compound  case  functional  local spin population from Voronoi analysis [electrons]
cassiterite (SnO2)  Ni-for-Sn substitution, charge +1, spin 1/2, about C2v symmetry, nucleus: Ni with 6 O at 1.85 to 1.93 Å, part of the defect, 1.93 Å from the atom with the most spin  r²SCAN on HSE06 geometries  -0.012